DFT results

## amorphous Si3N4 surface with 4.3 NH2 nm⁻² and 4.3 NH nm⁻², pyridine adsorbed, 1.16 nm² cell, gas at 10 Pa
transition-state theory on HSE06-D3(BJ)//r2SCAN+rVV10 results
remark: not checked against measurements; one patch of a glass that a learned potential made; the slab has a lower form
log10 of the equilibrium fractional coverage by the intact molecule, ignoring reactions (250 °C): -6.8

## a-HfO2 with a surface OH coverage of 6.7 per nm², tetrakis(tert-butoxo)hafnium adsorbed, 2.39 nm² cell, gas at 10 Pa
transition-state theory on rev-vdW-DF2//r2SCAN+rVV10 results
remark: not checked against measurements; one patch of a glass that a learned potential made
log10 of the equilibrium fractional coverage by the intact molecule, ignoring reactions (250 °C): -4.7

## bare W(110) surface, MoO2Cl2 adsorbed on a full inhibitor layer of pyridine (bound by pyridine → C5H4N* + ½ H2; 4.7 per nm²), less one molecule per cell,, 1.48 nm² cell, gas at 10 Pa
transition-state theory on r2SCAN+rVV10 results
remark: not checked against measurements; it binds more strongly between the inhibitors; the adsorbed precursor has a lower state, perhaps behind a barrier; the inhibitors move aside, over an unknown barrier; with estimated vibrations
log10 of the equilibrium fractional coverage by the intact molecule, ignoring reactions (400 °C): 0.0

## bare Ru(0001) surface, isopropoxodimethylaluminium adsorbed, 1.01 nm² cell, gas at 10 Pa
transition-state theory on r2SCAN+rVV10 results
log10 of the equilibrium fractional coverage by the intact molecule, ignoring reactions (250 °C): 0.0

## bare Cu(111), tetrakis(tert-butoxo)hafnium adsorbed on a full inhibitor layer of butylphosphonic acid (bound by BuPO3H2 → PC4H10O3* + ½ H2; 5.4 per nm²), less one molecule per cell,, 1.48 nm² cell, gas at 10 Pa
transition-state theory on optB88-vdW//r2SCAN+rVV10 results
remark: not checked against measurements; the reference layer relaxed to a lower form; with estimated vibrations
log10 of the equilibrium fractional coverage by the intact molecule, ignoring reactions (250 °C): -7.2

## a-Ta2O5 with a surface OH coverage of 4.7 per nm², bis(ethylcyclopentadienyl)ruthenium adsorbed, 1.27 nm² cell, gas at 10 Pa
transition-state theory on r2SCAN+rVV10 results
remark: not checked against measurements; one patch of a glass that a learned potential made; the slab has a lower form
log10 of the equilibrium fractional coverage by the intact molecule, ignoring reactions (250 °C): -1.2

## bare Mo(110) surface, HfCl4 adsorbed on a full inhibitor layer of butanethiol (bound by BuSH → C4H9S* + ½ H2; 5.9 per nm²), less one molecule per cell,, 1.54 nm² cell, gas at 10 Pa
transition-state theory on r2SCAN+rVV10 results
remark: not checked against measurements; it binds more strongly between the inhibitors; rates may be too high at low temperature; the adsorbed precursor has a lower state, perhaps behind a barrier; with estimated vibrations
log10 of the equilibrium fractional coverage by the intact molecule, ignoring reactions (250 °C): -9.9

## amorphous SiO2 with 4.1 OH per nm², bis(cyclopentadienyl)ruthenium adsorbed on a full inhibitor layer of trimethoxy(propyl)silane (bound by Si(nPr)(OMe)3 + H* → SiC5H13O2* + CH4O; 2.8 per nm²), 1.45 nm² cell, gas at 10 Pa
transition-state theory on r2SCAN+rVV10 results
remark: not checked against measurements; one patch of a glass that a learned potential made; the slab has a lower form; with estimated vibrations
log10 of the equilibrium fractional coverage by the intact molecule, ignoring reactions (250 °C): -8.3

## bare Pt(111) surface, tricarbonyl(trimethylenemethane)ruthenium adsorbed on a full inhibitor layer of aniline (bound by aniline → aniline*; 1.8 per nm²), less one molecule per cell,, 1.67 nm² cell, gas at 10 Pa
transition-state theory on r2SCAN+rVV10 results
remark: not checked against measurements; with estimated vibrations
log10 of the equilibrium fractional coverage by the intact molecule, ignoring reactions (250 °C): 0.0

## Cu2O(100) with 5.6 bridging OH per nm² (a model of copper's native oxide), WCl5 adsorbed, 1.43 nm² cell, gas at 10 Pa
transition-state theory on rev-vdW-DF2//r2SCAN+rVV10 results
remark: not checked against measurements; a lower, reacted state exists; an electron probably moves on adsorption; includes a rearrangement of the surface
log10 of the equilibrium fractional coverage by the intact molecule, ignoring reactions (250 °C): -0.1

## hydroxylated m-ZrO2(-111) with 4.5 × 10¹⁴ bridging OH/cm², bis(ethylcyclopentadienyl)ruthenium adsorbed on a full inhibitor layer of acetic acid (bound by AcOH + OH* → C2H3O2* + H2O; 4.5 per nm²), 1.33 nm² cell, gas at 10 Pa
transition-state theory on r2SCAN+rVV10 results
remark: not checked against measurements; with estimated vibrations
log10 of the equilibrium fractional coverage by the intact molecule, ignoring reactions (250 °C): -5.8

## a-Al2O3 with a surface OH coverage of 7.2 per nm², bis(ethylcyclopentadienyl)ruthenium adsorbed on a full inhibitor layer of acetylacetone (enol) (bound by Hacac + OH* → C5H7O2* + H2O; 3.6 per nm²), 1.11 nm² cell, gas at 10 Pa
transition-state theory on rev-vdW-DF2//r2SCAN+rVV10 results
remark: not checked against measurements; crowded by its periodic images; one patch of a glass that a learned potential made; the slab has a lower form; with estimated vibrations
log10 of the equilibrium fractional coverage by the intact molecule, ignoring reactions (250 °C): -8.8

## TiN(111), with a full layer of F in the places of the next N, Mo(CO)6 adsorbed, 0.93 nm² cell, gas at 10 Pa
transition-state theory on rev-vdW-DF2//r2SCAN+rVV10 results
remark: not checked against measurements
log10 of the equilibrium fractional coverage by the intact molecule, ignoring reactions (250 °C): -10.7

## amorphous WO3 with 4.1 OH/nm² (model of the native oxide on W), bis(ethylcyclopentadienyl)ruthenium adsorbed on a full inhibitor layer of acetic acid (bound by AcOH + OH* → C2H3O2* + H2O; 3.4 per nm²), 1.46 nm² cell, gas at 10 Pa
transition-state theory on rev-vdW-DF2//r2SCAN+rVV10 results
remark: not checked against measurements; may be too low, as electrons probably enter the slab's coarsely sampled conduction band; one patch of a glass that a learned potential made; with estimated vibrations
log10 of the equilibrium fractional coverage by the intact molecule, ignoring reactions (250 °C): -7.6

## amorphous RuO2 film on Ru(0001) bearing 3.8 OH/nm² (model of the native oxide on Ru), butylphosphonic acid adsorbed, 1.57 nm² cell, gas at 10 Pa
transition-state theory on rev-vdW-DF2//r2SCAN+rVV10 results
remark: not checked against measurements; a lower, reacted state exists; its electronic state is in doubt; one patch of a glass that a learned potential made
log10 of the equilibrium fractional coverage by the intact molecule, ignoring reactions (250 °C): -0.4